First-principles data

| Formula | System | Method | Remark | Interlayer relaxation between cation layers 7 and 8 relative to the bulk (numbered from the surface with the higher vacuum level) [%] | Interlayer relaxation between cation layers 8 and 9 relative to the bulk (numbered from the surface with the higher vacuum level) [%] | Interlayer relaxation between cation layers 9 and 10 relative to the bulk (numbered from the surface with the higher vacuum level) [%] |
|---|---|---|---|---|---|---|
| a free-standing (010) film of 10 cation layers cut from β (C2/m) Ga2O3 | indexed on a 12.2 × 3.0 × 5.8 Å cell, with 2 H2O taken up on each face per 69 Å² cell | r2SCAN+rVV10 | not checked against measurements; sensitive to the arrangement of H | -1.9 | 5.2 | -11.0 |